1. Sn-substituted perovskite BaZrO3 (4 Sn on Zr sites per 8 formula units), one quasi-random cell, stress-free, space group P42/mmc, pseudocubic axes a ≤ b ≤ c: PBEsol on r2SCAN+rVV10 geometries (remark: not checked against measurements) avg. Ba Born effective charge (BEC, aa component) 2.76 e, ⟨Z*bb⟩ of Ba 2.76 e, mean Born effective charge Z*cc of Ba 2.77 e, avg. Zr Born effective charge (BEC, aa component) 5.90 e, ⟨Z*bb⟩ of Zr 5.90 e, mean Born effective charge Z*cc of Zr 5.92 e
2. reactant complex of the gas-phase ligand exchange Ti(CH3)2Cp2 + AlH3 → TiH(CH3)2Cp + AlH2Cp, singlet: ωB97X-D3(BJ) Al–C separation for the bond created by the reaction 3.13 Å, MBO(Al–C) for the bond formed during the reaction 0.00